PBE+D4 gives cubic BAs (space group F-43m) (+1.5% biaxial strain in the (001) plane) a mh* (harmonic average over directions) of 0.222 m0, an elastic strain energy of 5.700 meV/atom and a mean in-plane normal stress in the tension-positive convention of 4.440 GPa.